DFT results

formula  space group  case  method  adsorption energy of H on a metal or metalloid ion [eV]  adsorption energy of OH on a metal or metalloid ion [eV]  adsorption energy of H on a metal or metalloid ion less that of OH [eV]
VO  Pmmn, orthorhombic  (010)-oriented surface, on: cation  r2SCAN+U  0.04  -1.13  1.17